Calculated properties

SrNi3Ge2 [P63/mmc] by RPBE (remark: not checked against measurements) → product of bulk resistivity and electron mean free path for current along a, with constant mean free path 9.31 ×10⁻¹⁶ Ω m², ρ₀λ product along c (constant mean free path approximation) 102 ×10⁻¹⁶ Ω m², (ρ₀λ)_avg, average over transport directions, constant mean free path 13.4 ×10⁻¹⁶ Ω m²
LuAgSn [P63mc], structure optimized with r2SCAN by r2SCAN + spin-orbit coupling → product of bulk resistivity and electron mean free path for current along a, with constant mean free path 50.7 ×10⁻¹⁶ Ω m², ρ₀λ product along c (constant mean free path approximation) 114 ×10⁻¹⁶ Ω m², ρλ product (constant mean free path, from the direction-averaged conductivity) 62.2 ×10⁻¹⁶ Ω m²
Ca2Pd3Ge [R-3m], structure optimized with r2SCAN by r2SCAN + spin-orbit coupling → product of bulk resistivity and electron mean free path for current along a, with constant mean free path 27.5 ×10⁻¹⁶ Ω m², ρ₀λ product along c (constant mean free path approximation) 13.9 ×10⁻¹⁶ Ω m², ρλ product (constant mean free path, from the direction-averaged conductivity) 20.7 ×10⁻¹⁶ Ω m²
beta-molybdenum monoboride [Cmcm] by TASK (remark: not checked against measurements) → product of bulk resistivity and electron mean free path for current along a, with constant mean free path 9.25 ×10⁻¹⁶ Ω m², resistivity–mean free path product for transport along b, constant-λ approximation 7.96 ×10⁻¹⁶ Ω m², ρ₀λ product along c (constant mean free path approximation) 5.66 ×10⁻¹⁶ Ω m², (ρ₀λ)_avg, average over transport directions, constant mean free path 7.31 ×10⁻¹⁶ Ω m²
TaBe3 [R-3m], structure optimized with r2SCAN by LAK → product of bulk resistivity and electron mean free path for current along a, with constant mean free path 17.3 ×10⁻¹⁶ Ω m², ρ₀λ product along c (constant mean free path approximation) 20.7 ×10⁻¹⁶ Ω m², ρλ product (constant mean free path, from the direction-averaged conductivity) 18.3 ×10⁻¹⁶ Ω m²
NbAu2 [P6/mmm], r2SCAN structure by DFT-r2SCAN (remark: the lattice has imaginary phonons at 295 K in one or more functionals) → product of bulk resistivity and electron mean free path for current along a, with constant mean free path 30.4 ×10⁻¹⁶ Ω m², ρ₀λ product along c (constant mean free path approximation) 9.37 ×10⁻¹⁶ Ω m², ρλ product (constant mean free path, from the direction-averaged conductivity) 17.4 ×10⁻¹⁶ Ω m²
La2Ni2Zn [Immm], r²SCAN geometry, a < b < c setting by r2SCAN + spin-orbit coupling → product of bulk resistivity and electron mean free path for current along a, with constant mean free path 12.7 ×10⁻¹⁶ Ω m², resistivity–mean free path product for transport along b, constant-λ approximation 15.0 ×10⁻¹⁶ Ω m², ρ₀λ product along c (constant mean free path approximation) 25.4 ×10⁻¹⁶ Ω m², ρλ product (constant mean free path, from the direction-averaged conductivity) 16.2 ×10⁻¹⁶ Ω m²
Li2CdSn [Fm-3m], structure optimized with r2SCAN by r2SCAN + spin-orbit coupling (remark: the lattice has imaginary phonons at 295 K in one or more functionals) → resistivity–mean free path product, constant-λ approximation 13.4 ×10⁻¹⁶ Ω m²
ZrCoP [Pnma], r2SCAN structure, axes b < a < c by DFT-r2SCAN → product of bulk resistivity and electron mean free path for current along a, with constant mean free path 180 ×10⁻¹⁶ Ω m², resistivity–mean free path product for transport along b, constant-λ approximation 91.5 ×10⁻¹⁶ Ω m², ρ₀λ product along c (constant mean free path approximation) 126 ×10⁻¹⁶ Ω m², ρλ product (constant mean free path, from the direction-averaged conductivity) 123 ×10⁻¹⁶ Ω m²
Lu2ReC2 [Pnma], relaxed using the r2SCAN functional, b the shortest axis and c the longest by LAK → product of bulk resistivity and electron mean free path for current along a, with constant mean free path 23.8 ×10⁻¹⁶ Ω m², resistivity–mean free path product for transport along b, constant-λ approximation 20.5 ×10⁻¹⁶ Ω m², ρ₀λ product along c (constant mean free path approximation) 32.8 ×10⁻¹⁶ Ω m², ρλ product (constant mean free path, from the direction-averaged conductivity) 24.7 ×10⁻¹⁶ Ω m²
BaNiSn3 [I4mm], structure optimized with r2SCAN by LAK → product of bulk resistivity and electron mean free path for current along a, with constant mean free path 17.8 ×10⁻¹⁶ Ω m², ρ₀λ product along c (constant mean free path approximation) 26.3 ×10⁻¹⁶ Ω m², ρλ product (constant mean free path, from the direction-averaged conductivity) 19.9 ×10⁻¹⁶ Ω m²
Hf2Ga [I4/mcm], structure optimized with r2SCAN by DFT-HSE06 → product of bulk resistivity and electron mean free path for current along a, with constant mean free path 17.3 ×10⁻¹⁶ Ω m², ρ₀λ product along c (constant mean free path approximation) 7.81 ×10⁻¹⁶ Ω m², ρλ product (constant mean free path, from the direction-averaged conductivity) 12.3 ×10⁻¹⁶ Ω m²